First-principles data

At the DFT-r2SCAN level, NaPt2Zn4 (P4_2/mnm, No. 136) shows a cell volume per atom of 16.7 Å³/atom.

According to DFT-r2SCAN, YPt5Si3 (Cmcm, No. 63) has a cell volume per atom of 17.0 Å³/atom.

According to r2SCANh, Ba15CaTe8O40 (P1, No. 1) has a cell volume per atom of 15.6 Å³/atom.

At the DFT-r2SCAN level, Sr2MgPt7P3 (I-4m2, No. 119) shows a cell volume per atom of 17.5 Å³/atom.